{"formula": "a-InGaZnO4 (cooling rate 3 K/ps)", "case": "Ga atom (bonded to 5 O; to 4 O without the defect; 3.32 Å from the defect) at an O vacancy (charge 0; the missing O was bonded to 2 In and 1 Zn; nearest metals Zn at 1.6 Å, In at 1.9 Å, In at 1.9 Å, Ga at 3.3 Å and Zn at 3.6 Å)", "xc": "HSE06 on r2SCAN geometries", "remark": "such values missed their lab check; a learned potential made the glass", "C_Q(⁷¹Ga) [MHz]": -13.1}